{"formula": "pristine monoclinic WO3(001)", "case": "ligand transfer O* + Hacac → O-H* + acac*, which hands acac to a top W atom (originally bonded to 5 O), 1.08 nm² cell", "xc": "r²SCAN+rVV10", "remark": "its electronic state is in doubt; the saddle covers only part of the step; the saddle may be that of another motion", "zero-point correction to the activation barrier (from the adsorbed state) [eV]": -0.07, "zero-point correction to the transition-state energy (relative to the separated reactants) [eV]": -0.03}
{"formula": "hydroxylated monoclinic HfO2(-111), with 2.3 terminal OH and 2.3 bridging OH per nm²", "case": "reaction O-H* + SiH2Me2 → O-SiHMe2* + H2 (first ligand exchange), 1.31 nm² cell", "xc": "r²SCAN+rVV10", "remark": "other bonds change too", "zero-point correction to the activation barrier (from the adsorbed state) [eV]": -0.13, "zero-point correction to the transition-state energy (relative to the separated reactants) [eV]": -0.08, "zero-point correction to the reaction energy (from the separated reactants to the separated products) [eV]": -0.18}